Calculated properties

According to PBEsol+DMFT at 600 K with a fixed double counting, paramagnetic, Pd5SeV (P4/mmm, tetragonal) (double counting: fixed, bands: pbesol, kelvin: 600) has a paramagnet's gap by DMFT of 0.0 eV, a mass enhancement by DMFT of 2.50, an electronic heat capacity coefficient γ by DMFT, per formula unit of 62.4 mJ/(mol K²), a paramagnet's largest lasting local moment along one axis by DMFT of 1.88 μB and a largest instantaneous local moment along one axis by DMFT of 2.48 μB.

According to PBEsol+DMFT at 600 K with a fixed double counting, paramagnetic, Mn3SiTi2 (R-3m, rhombohedral) (double counting: fixed, bands: pbesol, kelvin: 600) has a paramagnet's gap by DMFT of 0.0 eV, a mass enhancement by DMFT of 1.80, an electronic heat capacity coefficient γ by DMFT, per formula unit of 26.5 mJ/(mol K²), a paramagnet's largest lasting local moment along one axis by DMFT of 0.79 μB and a largest instantaneous local moment along one axis by DMFT of 2.18 μB.

According to PBEsol+DMFT at 600 K with a fixed double counting, paramagnetic, Nb3S2Se16TaV2 (Pm, monoclinic) (double counting: fixed, bands: pbesol, kelvin: 600) has a paramagnet's gap by DMFT of 0.0 eV, a mass enhancement by DMFT of 2.13, an electronic heat capacity coefficient γ by DMFT, per formula unit of 46.2 mJ/(mol K²), a paramagnet's largest lasting local moment along one axis by DMFT of 1.01 μB and a largest instantaneous local moment along one axis by DMFT of 1.96 μB.

According to r²SCAN+DMFT at 600 K with J = 0.2 eV and a fixed double counting, paramagnetic, C7S8Ti2V2 (P3, trigonal) (j: 0.2, double counting: fixed, bands: r2scan, kelvin: 600) has a paramagnet's gap by DMFT of 0.0 eV, a mass enhancement by DMFT of 1.27, an electronic heat capacity coefficient γ by DMFT, per formula unit of 25.3 mJ/(mol K²), a paramagnet's largest lasting local moment along one axis by DMFT of 0.30 μB and a largest instantaneous local moment along one axis by DMFT of 1.63 μB.

According to r²SCAN+DMFT at 600 K with a fixed double counting, paramagnetic, NbMn2 (Fd-3m) (double counting: fixed, bands: r2scan, kelvin: 600) has a paramagnet's gap by DMFT of 0.0 eV, a paramagnet's largest lasting local moment along one axis by DMFT of 0.68 μB and a largest instantaneous local moment along one axis by DMFT of 2.13 μB.

According to r²SCAN+DMFT at 600 K with a fixed double counting, paramagnetic, C6HfTi5 (C2/m, monoclinic) has a paramagnet's gap by DMFT of 0.0 eV, a mass enhancement by DMFT of 1.04, an electronic heat capacity coefficient γ by DMFT, per formula unit of 3.6 mJ/(mol K²), a largest instantaneous local moment along one axis by DMFT of 1.47 μB and a paramagnet's largest lasting local moment along one axis by DMFT of 0.04 μB.

At the r²SCAN+DMFT at 600 K with a fixed double counting, paramagnetic level, BaCoZnAs2 (I-4m2) (double counting: fixed, bands: r2scan, kelvin: 600) shows a paramagnet's gap by DMFT of 0.0 eV, a paramagnet's largest lasting local moment along one axis by DMFT of 1.07 μB and a largest instantaneous local moment along one axis by DMFT of 1.69 μB.

According to r²SCAN+DMFT at 600 K with a fixed double counting, paramagnetic, FeGa2Rh (I4/mmm, tetragonal) (double counting: fixed, bands: r2scan, kelvin: 600) has a paramagnet's gap by DMFT of 0.0 eV and a paramagnet's largest lasting local moment along one axis by DMFT of 1.30 μB.

At the r²SCAN+DMFT at 600 K with a fixed double counting, paramagnetic level, Co5Ni (P-3m1) (double counting: fixed, bands: r2scan, kelvin: 600) shows a paramagnet's gap by DMFT of 0.0 eV, a paramagnet's largest lasting local moment along one axis by DMFT of 0.98 μB and a largest instantaneous local moment along one axis by DMFT of 1.64 μB.

According to PBEsol+DMFT at 600 K with a fixed double counting, paramagnetic, FeSc2 (P-1, triclinic) (double counting: fixed, bands: pbesol, kelvin: 600) has a paramagnet's gap by DMFT of 0.0 eV, a mass enhancement by DMFT of 1.32, an electronic heat capacity coefficient γ by DMFT, per formula unit of 10.6 mJ/(mol K²), a paramagnet's largest lasting local moment along one axis by DMFT of 0.57 μB and a largest instantaneous local moment along one axis by DMFT of 1.89 μB.

At the PBEsol+DMFT at 600 K with a fixed double counting, paramagnetic level, Fe12Ga5GeV6 (Pmmm, orthorhombic) shows a paramagnet's gap by DMFT of 0.0 eV, a mass enhancement by DMFT of 1.62, an electronic heat capacity coefficient γ by DMFT, per formula unit of 66.1 mJ/(mol K²), a largest instantaneous local moment along one axis by DMFT of 1.77 μB and a paramagnet's largest lasting local moment along one axis by DMFT of 0.36 μB.

According to PBEsol+DMFT at 600 K with a fixed double counting, paramagnetic, TiVPd2Si2 (P21/m) (double counting: fixed, bands: pbesol, kelvin: 600) has a paramagnet's gap by DMFT of 0.0 eV, a mass enhancement by DMFT of 1.68, an electronic heat capacity coefficient γ by DMFT, per formula unit of 20.4 mJ/(mol K²), a paramagnet's largest lasting local moment along one axis by DMFT of 0.99 μB and a largest instantaneous local moment along one axis by DMFT of 2.17 μB.